| Crystal | Symmetry | Method | Result | lab value |
|---|---|---|---|---|
| MgSiO3 post-perovskite | Cmcm | DFT-r2SCAN | compression modulus 225 GPa | bulk modulus = 248 GPa (post-perovskite, zero-pressure value from equation-of-state fit to high-pressure data, laser-heated diamond anvil cell) |
| Li6SbOF | F-43m | r2SCAN+rVV10 | net magnetization 0.00 μ_B/atom | - |
| TiLaO2N | Pna21 | r2SCANh | calculated lowest direct bandgap 2.83 eV; bandgap calculated with spin–orbit coupling (SOC) 2.81 eV; ρ 6.27 g cm⁻³; decomposition energy (negative if stable) 22 meV per atom | - |
| Sc2Mg3Si3O12 | Ia-3d | DFT-r2SCAN | ρ 3.51 g cm⁻³; decomposition energy (negative if stable) 90 meV per atom; cohesion energy 6.25 eV/atom | - |